Task: estimate the optB88-vdW on rev-vdW-DF2 geometries result for an ordered monolayer of the alcohol C12H26O (R-OH → RO* + H*, R = dodecyl, H* on a surface anion) on bare tetragonal SrTiO3(001), TiO2-ended (coverage 4.95 molecules nm⁻², 3 per surface cell) (remark: not checked against measurements; protons moved, so the layer isn't quite the equation's product).
Answer: energy of reaction per attached molecule starting from the unfunctionalised substrate and the gas (negative if downhill) -2.74 eV

Task: estimate the optB88-vdW on rev-vdW-DF2 geometries result for an ordered monolayer of the thiol C8H18S (R-SH → RS* + ½ H2, R = octyl) on clean Al(111) (coverage 4.15 molecules nm⁻², 2 per surface cell) (remark: not checked against measurements; a thicker slab binds a little more weakly).
Answer: energy of reaction per attached molecule starting from the unfunctionalised substrate and the gas (negative if downhill) -2.08 eV

Q: What does r²SCAN+rVV10 on rev-vdW-DF2 geometries give for an ordered monolayer of the carboxylic acid C13H26O2 (R-COOH → RCOO* + H*, R = dodecyl, H* on a surface anion) on uncovered (10-10) surface of hexagonal wurtzite-type ZnO (coverage 3.98 molecules nm⁻², 2 per surface cell) (remark: not checked against measurements)?
A: The energy of reaction per attached molecule starting from the unfunctionalised substrate and the gas (negative if downhill) is -3.15 eV.

Task: estimate the optB88-vdW on rev-vdW-DF2 geometries result for an ordered monolayer of the thiol C10H5F17S (R-SH → RS* + ½ H2, R = 1H,1H,2H,2H-perfluorodecyl) on bare Rh(111) (3.22 molecules per nm², 2 per cell) (remark: not checked against measurements).
Answer: energy of reaction per attached molecule starting from the unfunctionalised substrate and the gas (negative if downhill) -3.07 eV

Task: estimate the rev-vdW-DF2 result for an ordered monolayer of the thiol C6H5F9S (R-SH → RS* + ½ H2, R = 1H,1H,2H,2H-perfluorohexyl) on clean Pt(111) (coverage 2.5 molecules nm⁻², 1 per surface cell) (remark: not checked against measurements).
Answer: energy of reaction per attached molecule starting from the unfunctionalised substrate and the gas (negative if downhill) -2.11 eV, reaction energy per unit area relative to the uncoated surface and gas-phase molecules (negative = favorable) -5.3 eV/nm² and substrate work function before coating 5.99 eV

Task: estimate the r²SCAN+rVV10 on rev-vdW-DF2 geometries result for an ordered monolayer of the silanetriol C10H7F17O3Si (O-H* + R-Si(OH)3 → O-Si(OH)2R* + H2O, R = 1H,1H,2H,2H-perfluorodecyl) on 4H-SiC(0001), with one OH on each top Si atom (2.44 molecules per nm², 1 per cell) (remark: not checked against measurements; on the hexagonally stacked one of this polytype's two terraces; the silanes aren't cross-linked).
Answer: energy of reaction per attached molecule starting from the unfunctionalised substrate and the gas (negative if downhill) -1.50 eV

Q: What does rev-vdW-DF2 give for an ordered monolayer of the amine C4H11N (R-NH2 → RNH2*, R = butyl) on bare (110)-oriented RuAl surface (coverage 3.99 molecules nm⁻², 1 per surface cell) (remark: not checked against measurements; r2SCAN+rVV10's magnetism here may be an artefact)?
A: The energy of reaction per attached molecule starting from the unfunctionalised substrate and the gas (negative if downhill) is -1.29 eV, the reaction energy per unit area relative to the uncoated surface and gas-phase molecules (negative = favorable) is -5.1 eV/nm² and the substrate work function before coating is 4.95 eV.

Task: estimate the optB88-vdW on rev-vdW-DF2 geometries result for an ordered monolayer of the amine C10H6F17N (R-NH2 → RNH2*, R = 1H,1H,2H,2H-perfluorodecyl) on adsorbate-free β-phase Ga2O3(010) (coverage 1.46 molecules nm⁻², 1 per surface cell) (remark: not checked against measurements; the uncoated surface has a lower, rebuilt form).
Answer: energy of reaction per attached molecule starting from the unfunctionalised substrate and the gas (negative if downhill) -3.15 eV

Task: estimate the r²SCAN+rVV10 on rev-vdW-DF2 geometries result for an ordered monolayer of the alkyne C10H18 (R-C≡CH → RCC* + ½ H2, R = octyl) on bare (110)-oriented NiAl surface (coverage 3.46 molecules nm⁻², 2 per surface cell) (remark: not checked against measurements).
Answer: energy of reaction per attached molecule starting from the unfunctionalised substrate and the gas (negative if downhill) -1.88 eV and substrate work function before coating 4.86 eV

Q: What does r²SCAN+rVV10 on rev-vdW-DF2 geometries give for an ordered monolayer of the thiol C11H22S (R-SH → RS* + H*, R = undec-10-enyl, H* on a surface anion) on bare (10-10)-oriented AlN surface (coverage 4.32 molecules nm⁻², 2 per surface cell) (remark: not checked against measurements)?
A: The energy of reaction per attached molecule starting from the unfunctionalised substrate and the gas (negative if downhill) is -3.95 eV.

Task: estimate the BEEF-vdW on rev-vdW-DF2 geometries result for an ordered monolayer of the phosphonic acid C12H11O3P (R-PO(OH)2 → RPO3H* + ½ H2, R = biphenyl-4-yl) on clean Au(111) (coverage 4.58 molecules nm⁻², 2 per surface cell) (remark: not checked against measurements; without the herringbone reconstruction).
Answer: energy of reaction per attached molecule starting from the unfunctionalised substrate and the gas (negative if downhill) -0.45 eV and substrate work function before coating 5.38 eV

Task: estimate the BEEF-vdW on rev-vdW-DF2 geometries result for an ordered monolayer of the phosphonic acid C18H39O3P (R-PO(OH)2 → RPO3* + H2, R = octadecyl) on clean Co(0001) (coverage 4.76 molecules nm⁻², 1 per surface cell) (remark: not checked against measurements).
Answer: energy of reaction per attached molecule starting from the unfunctionalised substrate and the gas (negative if downhill) -1.97 eV and substrate work function before coating 5.13 eV

Task: estimate the rev-vdW-DF2 result for an ordered monolayer of the sulfonic acid C10H5F17O3S (R-SO3H → RSO3* + H*, R = 1H,1H,2H,2H-perfluorodecyl, H* on a surface anion) on bare monoclinic ZrO2(-111) (2.25 molecules per nm², 1 per cell) (remark: not checked against measurements).
Answer: energy of reaction per attached molecule starting from the unfunctionalised substrate and the gas (negative if downhill) -3.56 eV and reaction energy per unit area relative to the uncoated surface and gas-phase molecules (negative = favorable) -8.0 eV/nm²

Q: What does r²SCAN+rVV10 on rev-vdW-DF2 geometries give for an ordered monolayer of the thiol C11H22S (R-SH → RS* + ½ H2, R = undec-10-enyl) on clean Ag(111) (coverage 5.56 molecules nm⁻², 2 per surface cell) (remark: not checked against measurements; without the metal adatoms that real thiolates bind)?
A: The energy of reaction per attached molecule starting from the unfunctionalised substrate and the gas (negative if downhill) is -1.60 eV.